First-principles data

With r2SCANh, we obtain for HgZnSi2As3P (Pc) a formation energy of -0.2 eV/atom.

With r2SCAN with the coupling to phonons, we obtain for MgAl3 (P3m1) (spin-orbit: if heavy) a Sommerfeld coefficient γ in r2SCAN, with any correction for spin-orbit coupling of 4.90 mJ/(mol K²).

Calculations on LiIn4Se5 (I4/m) with r2SCAN meta-GGA yield a magnetic moment of 0.0 μB/atom.

With r2SCAN meta-GGA, we obtain for the Li2SiO3 (1 0 0) surface (Cmc21) an ionization potential of 6.2 eV.